Calculated properties

an O vacancy with 2 N in place of 2 O beside it near the interface of amorphous La2O3 on amorphous SiO2, 0.5 Å into the amorphous La2O3 from interface 1 by HSE06 hybrid DFT (remark: one site in one model; a metastable level; involves a charge at which the stack's own anions bond to each other; this method missed its lab check) -> +2/+1 trap level above the valence band edge of amorphous La2O3 1.76 eV
Pt in place of one N atom 4.3 Å below the TiN(100) surface by RPBE on rescaled rev-vdW-DF2 geometries (remark: the same calculation in rev-vdW-DF2 missed its lab check on pure metals) -> E_f(Pt_N) with μ_Pt from bulk Pt and μ_N = E(NH3, g) − 3/2 E(H2) 5.54 eV
amorphous HfO2 film on a monolayer of WS2, O atom (bonded to 2 Hf at 1.91 to 1.97 Å with an angle of 122°; 2.3 Å from the defect's centre; 1.2 Å into the amorphous HfO2 from the interface) at an O vacancy (charge +2; 3.2 Å into the amorphous HfO2 from the interface) in a stack by HSE06 on HSE06+D3(BJ) geometries (remark: one small model of the interface) -> IAO atomic charge of oxygen in the electronic ground state -0.72 e
sapphire (Al2O3), gallium at the aluminum position next to carbon at the oxygen position (Ga(Al)–C(O)), charge 0, spin 1, about C1 symmetry, nucleus: Al with 5 O at 1.85 to 1.99 Å and 1 C at 1.94 Å, 1.94 Å from the atom with the most spin by DD-PBE0 on HSE06 geometries (remark: the isotropic part lacks core polarization) -> isotropic ²⁷Al HFCC 9.55 MHz, ²⁷Al anisotropic hyperfine constant b (A∥ = a + 2b) 4.25 MHz
Sn_5 supported on non-terminated Ge(100) with a p(2×2) buckled-dimer structure, lowest form found, unreacted with the surface by rev-vdW-DF2 (remark: the same calculation in r2SCAN+rVV10 missed its lab check; the flat form isn't level) -> binding energy per atom relative to isolated adatoms (positive = bound) 0.31 eV, energy to remove one atom from the cluster as an isolated adatom 0.22 eV, fragmentation energy, N → 3 + 2 atoms, both fragments adsorbed 0.07 eV
HfO2, Hf primary knock-on atom (PKA), monoclinic baddeleyite structure, axes a < b < c, β = 99°, bonded to 7 O, 192-atom cell at 0 K, kicked about 3° off the line of one of its bonds, away from that neighbour, 16° from pointing at a bonded neighbour, 68° from the c axis, on a line that passes 0.6 Å from the O atom 2.1 Å ahead, one trajectory after a recoil of 61.6 eV by HSE06 on r²SCAN geometries (remark: not checked against measurements) -> total formation energy of the relaxed residual defects 9.45 eV
ZnInGaO4 (R3m, no. 160), silver at the zinc position (Ag(Zn)), ordered model, charge +1, no free-carrier scattering, 1e20 defects/cm³ by HSE06 (partly with r²SCAN force constants) + T-matrix and Boltzmann transport (remark: the same calculation in r2SCAN missed its lab check on dopants that give free carriers; the defect's scattering is probably a little low; the real, disordered material conducts heat much less well) -> mode-averaged phonon-defect scattering rate at ν = 0.5 THz 0.048 ns⁻¹, mode-averaged phonon-defect scattering rate at ν = 1 THz 0.95 ns⁻¹, mode-averaged phonon-defect scattering rate at ν = 1.5 THz 9.4 ns⁻¹, mode-averaged phonon-defect scattering rate at ν = 2 THz 130 ns⁻¹, mode-averaged phonon-defect scattering rate at ν = 3 THz 60 ns⁻¹, mode-averaged phonon-defect scattering rate at ν = 4 THz 59 ns⁻¹
HfSiO4 (I41/amd, no. 141), iron at the silicon position (Fe(Si)) by r²SCAN with HSE06 band edges (remark: a further charge may be stable; this method missed its lab check) -> most positive stable charge 2 e
zinc-blende SiGe (F-43m), Ni on Si's site, an ordered alloy, charge -1, spin 1/2, about Cs symmetry, nucleus: Si with 4 Ge at 2.40 to 2.43 Å, 3.71 Å from the atom with the most spin, mean of 2 alike by DD-PBE0 on HSE06 geometries (remark: not the lowest state that a search found; not HSE06's ground state; the isotropic part lacks core polarization) -> isotropic part of the ²⁹Si hyperfine tensor -16.2 MHz, ²⁹Si dipolar hyperfine coupling T (A∥ = a_iso + 2T) -1.97 MHz
non-crystalline In-Ga oxide of metal composition In:Ga = 1:1, In atom (bonded to 5 O; 2.58 Å from the defect) at interstitial H (charge -1; as a hydroxyl; nearest metals Ga at 2.3 Å, Ga at 2.6 Å, In at 2.6 Å, Ga at 2.7 Å and In at 2.7 Å) by r2SCAN meta-GGA (remark: such values missed their lab check, which had only other elements; a learned potential made the glass; metals trap two of the electrons, and in HSE06 such forms are almost never as stable as charge +1; includes a lasting rearrangement of the glass) -> C_Q(¹¹⁵In) -182 MHz, electric field gradient asymmetry parameter 0.61
Tl-doped Si3Ge (P-4m2, 1.5×10²¹ cm⁻³, 12.5% of Ge sites substituted), ordered alloy, periodic array of neutral dopants, at the undoped r2SCAN lattice, no spin-orbit coupling by LAK on r²SCAN geometries (remark: the same calculation in HSE06 missed its lab check) -> calculated Δ(E_C − E_V) on doping for the host-like band edges -0.324 eV
gas-phase dissociative ionization e⁻ + FeCpH(CO) → FeH(CO)⁺ + Cp + 2 e⁻ by CCSD(T)//ωB97X-D3(BJ) (remark: not checked against measurements; a large triples correction) -> thermochemical threshold at 0 K 11.33 eV
polar Pca2₁ phase of HfO2 with 3.12 cat.% La and 3.12 cat.% P, stress-free, one quasi-random Hf30LaPO64 cell by HSE06 on r²SCAN+rVV10 geometries (remark: not checked against measurements) -> calculated E_gap (counting any defect levels) 5.82 eV
Zn cluster with 4 atoms on Cu(111), unreacted with the surface by r²SCAN+rVV10 (remark: this method missed its lab check; a larger cell may hold a lower, longer shape) -> energy difference between heaped or upright and flat-lying structures (former minus latter) 0.35 eV
interstitial carbon close to the interface of SiO2 with the (11-20) face of 4H-SiC, 4.6 Å into the amorphous SiO2 from interface 2, bonded to 1 O + 1 Si at charge +2, bonded to 1 O + 2 Si at charge -2 by r2SCAN meta-GGA (remark: one site in one model; includes a wider rearrangement of the stack; its rebonding leaves an atom further out short of a bond; not converged with the cell's size; the same calculation in HSE06 missed its lab check) -> U_eff = E(q+1) + E(q−1) − 2E(q) at q = +1 -1.02 eV
RuSi (Pm-3m, no. 221), hafnium at the ruthenium position (Hf(Ru)), rich limits set by the pure elements or spontaneous vacancies, ignoring other compounds by RPBE on r²SCAN geometries (remark: not checked against measurements; may not be converged with the cell's size) -> solution energy of Hf under Ru-rich conditions, relative to bulk Hf 1.51 eV, solution energy of Hf under Si-rich conditions, relative to bulk Hf 1.04 eV
the reaction CH3NH2* → CH2NH2* + H* on Al/Ru-terminated RuAl(110) by rev-vdW-DF2 (remark: not checked against measurements) -> reaction energy with each species adsorbed separately -0.17 eV
cubic Y2O3 (Ia-3), Ge on Y's site next to Si on Y's site, charge +1, spin 1/2, on the Y site with 6 O at a mean 2.28 Å and the Y site with 6 O at a mean 2.28 Å, about C1 symmetry, nucleus: O with 1 Ge at 1.82 Å and 2 Y at 2.24 to 2.30 Å, 1.82 Å from the atom with the most spin by HSE06 hybrid DFT (remark: this charge is never the stable one) -> smallest-magnitude principal value of the ¹⁷O hyperfine tensor -30.5 MHz, ¹⁷O HFC principal value A_ii (second largest in magnitude) -30.6 MHz, principal component of A(¹⁷O) with the largest absolute value -76.6 MHz, core correction A_1c to the ¹⁷O Fermi-contact hyperfine coupling 11.9 MHz
zinc-blende CdTe, tellurium vacancy next to indium at the cadmium position (V(Te)–In(Cd)), charge -1, atom: Te with 3 Cd at 2.80 to 2.83 Å and 1 In at 3.10 Å, 3.1 Å from the defect by HSE06 ΔSCF on r²SCAN geometries (remark: such values missed their lab check, which had only other elements) -> ΔBE(Te 3d) vs. defect-free bulk -0.52 eV
In3AlAs4 (P-43m), Pd on Al's site, an ordered alloy by r²SCAN+rVV10 with HSE06 band edges (remark: spin-orbit coupling matters here, and is left out; less sure for a partly filled d or f shell; a charge may not be stable) -> E(+/2+) - E_VBM 0.04 eV, E_CBM - E(+/2+) 1.00 eV
reaction CH3CH(CH3)NCHCHNC(CH3)CH3* + O* → CH3CH(CH3)NCHCNC(CH3)CH3* + OH* on the Ni(111) surface by rev-vdW-DF2 (remark: not checked against measurements) -> reaction energy with each species adsorbed separately 0.00 eV
otherwise bare GaN(10-10), reaction OH* + H* → O* + H2(g) (elimination from an adsorbed fragment; the group's H leaves with the other site's H, and its O atom bonds to that site) at two bonded surface atoms (Ga-OH and N-H), 1.32 nm² cell by RPBE//r²SCAN+rVV10 (remark: not checked against measurements) -> energy barrier 4.64 eV, E_a,rev (largest minimum-to-saddle rise) 0.47 eV
splitting of surface-bound HI into hydrogen and iodine adatoms on the (110) face of molybdenum already carrying 12.5 CO per square nanometer, 1.12 nm² cell by RPBE//rev-vdW-DF2 (remark: the clean surface was searched harder than the layer; the saddle is mainly another motion than the bond's breaking; it binds differently on the clean surface; the clean surface's value is doubtful) -> transition-state destabilisation relative to the clean surface, both energies referenced to the gas (positive = less stable) 2.37 eV
the reaction Rh(C2H4)2(acac)* + O* → Rh(CH3C(O)CHC(CH2)O)(C2H4)2* + OH* on Rh(211) precovered with 7.9 O per nm², 1.78 nm² cell, acac: acetylacetonate by optB88-vdW//rev-vdW-DF2 (remark: the same calculation in rev-vdW-DF2 missed its lab check on clean surfaces' barriers; the surface itself rearranges; the layer rearranges into a higher form than its reference, and a lower one may exist; the barrier may be too high, as the path starts above the reactants' lowest state) -> barrier height from the separately adsorbed reactants 1.72 eV
diamond cubic Si, interstitial chromium atom next to substitutional zinc (Cr(i)–Zn(Si)), charge -1, spin 5/2, about C3v symmetry, nucleus: Cr with 1 Zn at 2.48 Å and 9 Si at 2.51 to 2.78 Å, part of the defect and with the most spin by PBEsol on HSE06 geometries (remark: transition-metal guests' couplings missed their lab check; the orbital term is left out, and may be large) -> ⁵³Cr isotropic hyperfine parameter a 10.7 MHz, ⁵³Cr dipolar hyperfine coupling A_dip (A∥ = A_iso + 2A_dip) 0.74 MHz
clean In0.5Ga0.5As(110), Si atom (bonded to N and 3 C) of intact adsorbed SiMe3(NMe2), coverage 0.69 per nm² by HSE06 ΔSCF on r²SCAN+rVV10 geometries (remark: not checked against measurements; the alloy is an ordered stand-in) -> Si 2p3/2 binding energy shift with respect to Si bound to one N and 3 C in gaseous (dimethylamino)trimethylsilane 0.20 eV
amorphous In-Ga-Zn oxide (In:Ga:Zn = 2:1:2), O atom (neighbours In at 2.02 Å (which has 5 O), In at 2.16 Å (5 O), In at 2.24 Å (4 O); 3.88 Å from the defect) at an O vacancy holding one H (charge -1; as H on metal; the missing O was bonded to 3 In and 1 Ga; nearest metals Ga at 1.8 Å, In at 2.2 Å, In at 2.4 Å, In at 2.5 Å and Ga at 3.4 Å) by r2SCAN meta-GGA (remark: not checked against measurements; a learned potential made the glass; it may ionize in a larger cell; metals trap two of the electrons, and in HSE06 such forms are almost never as stable as charge +1; without the cell's charged background, about 0.2 eV higher per unit of positive charge; with the core hole its sign may differ) -> initial-state ΔBE(O 1s) vs. the O mean in the defect-free film -0.53 eV, O 1s BE shift (initial state only, same atom, defective minus pristine) -0.53 eV
TaC (Fm-3m), interstitial Fe by r2SCAN meta-GGA -> q_Bader(Fe) 0.17 e, local magnetic moment on Fe 0 μB, trace of the relaxation volume tensor 15.5 Å³, d_min(Fe-C) 1.93 Å, d_min(Fe-Ta) 2.26 Å
NH4⁺-assisted Si–O cleavage by aqueous HF2⁻ in the Si(OSiH3)3-OSiH3 model of SiO2, 3 further explicit waters, etchant at 1 mol/L, its parts already together, associative path by ωB97M-V/SMD//B3LYP-D4 (remark: this method missed its lab check) -> gas-phase electronic energy component of the Gibbs free energy of activation at 25 °C -31.7 kJ mol⁻¹, continuum solvation term of the activation Gibbs energy ΔG‡ at 25 °C 17.0 kJ mol⁻¹, vibrational zero-point term in the activation Gibbs energy at T = 25 °C 7.1 kJ mol⁻¹, thermal enthalpy component of the free energy barrier at 25 °C -5.3 kJ mol⁻¹, entropic contribution (−TΔS‡) to the Gibbs free energy of activation at 25 °C 73.4 kJ mol⁻¹
ordered Ga0.875Al0.125As (F-43m, no. 216), bismuth at the gallium position (Bi(Ga)), an ordered alloy, on the 4a site with 4 As neighbours at a mean 2.46 Å by DD-RSH-CAM (remark: spin-orbit coupling matters here, and is left out) -> E(+/2+) - E_VBM 0.47 eV, E_CBM - E(+/2+) 1.24 eV, E(0/+) - E_VBM 0.93 eV, E_CBM - E(0/+) 0.78 eV
alpha-quartz GeO2, interstitial hydrogen atom next to nitrogen at the oxygen position (H(i)–N(O)), charge +1, spin 1/2, about C1 symmetry, nucleus: O with 2 Ge at 1.73 to 1.75 Å, 2.77 Å from the atom with the most spin by r²SCAN on HSE06 geometries (remark: in a test radical the isotropic part was over 25% off the all-electron value) -> ¹⁷O A_iso -5.89 MHz, anisotropic ¹⁷O hyperfine coupling constant b (A∥ = a + 2b) -6.11 MHz
InAlP2 in space group P-4m2 doped to 6.8×10²⁰ cm⁻³ with Te on the P sublattice (3.12% of sites), ordered alloy, periodic array of neutral dopants, at the undoped r2SCAN lattice, no spin-orbit coupling by TASK on r²SCAN geometries (remark: the same calculation in HSE06 missed its lab check) -> electron optical mass (pristine host, rigid-band model, same carrier concentration) 0.470 m_e, unscreened intraband plasma energy ħω_p of the dopant-free host with the Fermi level rigidly shifted to the same electron density 1.41 eV